Within HSE06 hybrid DFT, tetragonal YSc4Pd5 in P4/mmm is found to have a theoretical energy band gap of 0.00 eV. Sn_Sb in hexagonal Sc2AsSb in P63/mmc (substituted fraction x = 1/8) was studied in HSE06 hybrid DFT (remark: doubtful: it includes the strain energy of another functional's geometry), where its energy of substitution equals 1.44 eV. a (001)-oriented orthorhombic FeCoNi3 surface in Cmcm (film 6.9 angstroms in thickness) was studied in HISS (remark: doubtful: the cells may be in different spin or electronic states, so their differences needn't come from the stated change), where its magnetization M equals 1.55 μB per atom. The (010) surface of Ir2Si in Pnma (6.0 Å film) was studied in HSE06 hybrid DFT, where its work function φ equals 5.14 eV. Within HISS, tetragonal LaPd4Ag2 in I4/mmm is found to have a density of states within about 0.4 eV of the Fermi energy of 0.279 states/eV per atom. a (101)-oriented tetragonal CoNi5 surface in P4/mmm (film 9.5 angstroms in thickness) was studied in HSE06 hybrid DFT (remark: doubtful: it includes the strain energy of another functional's geometry), where its E_surf equals 1.49 J/m^2. a (10-11)-oriented rhombohedral Nb6Cr7 surface in R-3m (film 12.5 angstroms in thickness) was studied in SevenNet-0 (machine-learned potential), where its E_surf equals 2.85 J/m^2. a (100)-oriented triclinic CuNb2O6 surface in P-1 (film 3.6 angstroms in thickness) was studied in r²SCAN+D3(BJ) (remark: not the ground state), where its magnetization M equals 0.11 μB per atom. Ni_Co in Heusler TaCo2Al (substituted fraction x = 1/16) was studied in r2SCAN meta-GGA, where its unit cell dimension a equals 5.928 Å, its average of the 8 shortest interatomic distances from the doping site equals 2.583 Å and its atomic volume change ΔΩ/Ω_0 equals 0.316 %. Within GGA-PBEsol, monoclinic RuCo2Ni2 in C2/m is found to have a density of states within about 0.2 eV of the Fermi energy of 1.392 states/eV per atom, a spin polarization near the Fermi level of -21.96 % and a largest local spin magnetic moment μ_spin of 1.523 μB. a (110)-oriented tetragonal WNi3Zn2 surface in P4/mmm (film 11.3 angstroms in thickness) was studied in GGA-PBEsol, where its E_surf equals 2.38 J/m^2. a (10-10)-oriented rhombohedral LiIrF6 surface in R-3 (film 4.5 angstroms in thickness) was studied in DFT-LDA, where its magnetization M equals 0.25 μB per atom. monoclinic Sb2STe2 in Pm was studied in HSE06+D3, where its average electron effective mass equals 0.14 m_0. Neutral V_Ba in tetragonal Ba2Ag6As5 in I4/mmm (26-site supercell) was studied in optB88-vdW, where its density of states within about 0.4 eV of the Fermi energy equals 0.299 states/eV per atom. Within r2SCAN meta-GGA, cubic CaAu7 in Fm-3m is found to have a unit cell dimension a of 8.383 Å. Within EAM (force field), monoclinic Pd5Ag7 in C2/m is found to have a mean atomic volume of 16.0 A^3/atom. The (110) surface of InGa2AlSe6 in C2/c (8.4 Å film) was studied in GGA-PBEsol, where its E_surf equals 0.33 J/m^2. Within r2SCAN meta-GGA, a (110)-oriented cubic RuPdP surface in F-43m (film 5.9 angstroms in thickness) is found to have an E_surf of 1.68 J/m^2. Within HSE06 hybrid DFT, the (110) surface of PbZrF6 in Cmme (12.5 Å film) is found to have a mean nearest-neighbor separation of 2.094 Å, a slab thickness d between the centres of the outermost atoms of 11.89 Å and a minimum interatomic distance of 1.951 Å. Within GGA-PBEsol, a (010)-oriented orthorhombic ZnSe surface in Pmmn (film 12.3 angstroms in thickness) is found to have an ionization potential of 5.59 eV. As measured, ZnSe (F-43m) has an ionisation energy of 6.82 eV (vacuum-cleaved surface). Within r2SCAN meta-GGA, a (110)-oriented monoclinic Ta3Nb2W5 surface in P2/m (film 7.1 angstroms in thickness) is found to have an E_surf of 3.40 J/m^2. a (10-10)-oriented hexagonal TiNb2C surface in P63/mmc (film 5.3 angstroms in thickness) was studied in HISS, where its work function φ equals 3.61 eV. a (100)-oriented tetragonal KCuFCl2 surface in I4/mcm (film 3.5 angstroms in thickness) was studied in DFT-LDA, where its theoretical energy band gap equals 0.00 eV. A 2D form of tolbachite (CuCl2) (2 layers thick) was studied in DFT-LDA, where its density of states within about 0.2 eV of the Fermi energy equals 0.981 states/eV per atom, its spin polarization near the Fermi level equals -4.49 % and its largest local spin magnetic moment μ_spin equals 0.108 μB.